Calculated properties

orthorhombic ruthenium diboride
functional: r2SCAN+SOC
density of states within about 0.2 eV of the Fermi level: 0.192 states/eV per atom

tetragonal VCr$_{2}$ in I4/mmm
functional: r2SCAN
density of states within about 0.2 eV of the Fermi level: 0.478 states/eV per atom
mean Fermi velocity: 5.473 10⁵ m/s
shear modulus (Hill average): 105.8 GPa
Young's modulus (Hill average): 278.9 GPa
elastic constant C11: 484.3 GPa
elastic constant C12: 141.0 GPa

tetragonal CaHf$_{2}$Pt$_{3}$ in P4/mmm
functional: AM05
density of states within about 0.2 eV of the Fermi level: 0.586 states/eV per atom

rhombohedral La$_{2}$NiSn in R3m
functional: vdW-DF
density of states within about 0.2 eV of the Fermi level: 0.866 states/eV per atom
mean Fermi velocity: 2.514 10⁵ m/s

SrAu2CuGe in Imm2
functional: rVV10
density of states within about 0.2 eV of the Fermi level: 0.429 states/eV per atom

Ca2PtAu in Amm2
functional: PBEsol
density of states within about 0.2 eV of the Fermi level: 0.353 states/eV per atom
mean Fermi velocity: 6.344 10⁵ m/s

cubic Ti$_{3}$Ru in Fm$\bar{3}$m
functional: LAK
remark: doubtful: the cells may be in different spin or electronic states, so their differences needn't come from the stated change
density of states within about 0.2 eV of the Fermi level: 1.784 states/eV per atom
mean Fermi velocity: 2.729 10⁵ m/s

cubic MgLuPdAg in F$\bar{4}$3m
functional: TM
density of states within about 0.2 eV of the Fermi level: 0.599 states/eV per atom
mean Fermi velocity: 6.648 10⁵ m/s

Hf2InN in P63/mmc
functional: PBEsol
density of states within about 0.2 eV of the Fermi level: 0.354 states/eV per atom
shear modulus (Hill average): 98.29 GPa
Young's modulus (Hill average): 244.0 GPa
elastic constant C11: 291.4 GPa
elastic constant C12: 78.91 GPa
elastic constant C13: 104.8 GPa

monoclinic WMoGe$_{2}$Si$_{2}$ in Cm
functional: BEEF-vdW
density of states within about 0.2 eV of the Fermi level: 0.138 states/eV per atom

tetragonal LaTiPt$_{2}$Zn in I$\bar{4}$m2
functional: LDA
density of states within about 0.2 eV of the Fermi level: 1.118 states/eV per atom

orthorhombic Sr$_{2}$AgZn in Amm2
functional: HSE06
density of states within about 0.2 eV of the Fermi level: 0.628 states/eV per atom
mean Fermi velocity: 4.882 10⁵ m/s
shear modulus (Hill average): 9.59 GPa
Young's modulus (Hill average): 25.46 GPa
Poisson's ratio (Hill average): 0.328
longitudinal speed of sound in a polycrystal: 2.915 km/s

hexagonal WGeSi in P$\bar{6}$2m
functional: r2SCAN
density of states within about 0.2 eV of the Fermi level: 0.531 states/eV per atom

hexagonal niobium(IV) selenide (NbSe$_{2}$) in P6$_{3}$/mmc, on the lattice of CuSe2
functional: SCAN+rVV10
density of states within about 0.2 eV of the Fermi level: 0.898 states/eV per atom

hexagonal germanium(IV) selenide (GeSe$_{2}$) in P6$_{3}$mc, on the lattice of SnSe2
functional: optB88-vdW
density of states within about 0.2 eV of the Fermi level: 0.391 states/eV per atom

orthorhombic AuAg$_{3}$ in Pmm2
functional: r2SCAN
density of states within about 0.2 eV of the Fermi level: 0.237 states/eV per atom
mean Fermi velocity: 12.11 10⁵ m/s

Ta2Se3 in P21/m, -2.4% biaxial strain in the (100) plane
functional: r2SCAN+SOC
density of states within about 0.2 eV of the Fermi level: 0.335 states/eV per atom

cubic HfIn$_{3}$N$_{4}$ in Pm$\bar{3}$m
functional: TPSS
density of states within about 0.2 eV of the Fermi level: 0.267 states/eV per atom

tetragonal CdAu$_{5}$Al in P4/mmm
functional: r2SCAN
density of states within about 0.2 eV of the Fermi level: 0.275 states/eV per atom

orthorhombic HfZr$_{4}$ in Immm, -2% biaxial strain in the (010) plane
functional: r2SCAN
density of states within about 0.2 eV of the Fermi level: 0.814 states/eV per atom
energy relative to the unstrained cell: 12.28 meV/atom
mean in-plane stress, positive in tension: -4.394 GPa

tetragonal Ni$_{2}$PdGe in P4/mmm
functional: r2SCAN
density of states within about 0.2 eV of the Fermi level: 0.519 states/eV per atom
mean Fermi velocity: 1.717 10⁵ m/s

L21 MnFe$_{2}$Si
functional: WC
density of states within about 0.2 eV of the Fermi level: 0.999 states/eV per atom
mean Fermi velocity: 1.345 10⁵ m/s
spin polarisation near the Fermi level: 98.21 %
largest spin moment on one atom: 2.337 μB

orthorhombic Ti$_{5}$Ru in Cmmm, +3% uniaxial strain along [100]
functional: r2SCAN+SOC
density of states within about 0.2 eV of the Fermi level: 1.147 states/eV per atom
energy relative to the unstrained cell: 8.208 meV/atom
uniaxial stress, positive in tension: 5.481 GPa

cubic Mg$_{3}$Er in Fm$\bar{3}$m
functional: HSE06
density of states within about 0.2 eV of the Fermi level: 0.414 states/eV per atom
spin polarisation near the Fermi level: 10.00 %
largest spin moment on one atom: 3.063 μB

tetragonal Co$_{4}$Al$_{3}$Sn in P4/mmm, on the lattice of Co4Al3Ge
functional: PBEsol
density of states within about 0.2 eV of the Fermi level: 0.535 states/eV per atom
spin polarisation near the Fermi level: 8.51 %
largest spin moment on one atom: 0.483 μB

TaMoZn4 in F-43m
functional: r2SCAN
density of states within about 0.2 eV of the Fermi level: 0.377 states/eV per atom
Drude plasma energy (mean over directions): 3.501 eV
resistivity times mean free path, ρλ (mean over directions): 17.58 10⁻¹⁶ Ω m²

cubic La$_{4}$O in Pm$\bar{3}$m, -2.4% biaxial strain in the (110) plane, other dimensions held
functional: r2SCAN+D4
density of states within about 0.2 eV of the Fermi level: 1.003 states/eV per atom
energy relative to the unstrained cell: 12.44 meV/atom
mean in-plane stress, positive in tension: -3.144 GPa

tetragonal TaCu$_{5}$Al$_{4}$ in P4/mmm
functional: PBEsol
density of states within about 0.2 eV of the Fermi level: 0.275 states/eV per atom

CSi3 in P-6m2
functional: PBEsol
density of states within about 0.2 eV of the Fermi level: 0.255 states/eV per atom

orthorhombic copper germanium telluride (Cu$_{2}$GeTe$_{3}$) in Imm2, -2% biaxial strain in the (010) plane
functional: r2SCAN-L
density of states within about 0.2 eV of the Fermi level: 0.150 states/eV per atom

cubic Co$_{4}$Ti$_{3}$Ni in Im$\bar{3}$m
functional: WC
density of states within about 0.2 eV of the Fermi level: 0.981 states/eV per atom
spin polarisation near the Fermi level: -26.86 %
largest spin moment on one atom: 0.335 μB

tetragonal LaOs$_{2}$Al$_{2}$B in P4/mmm
functional: optB88-vdW
density of states within about 0.2 eV of the Fermi level: 0.358 states/eV per atom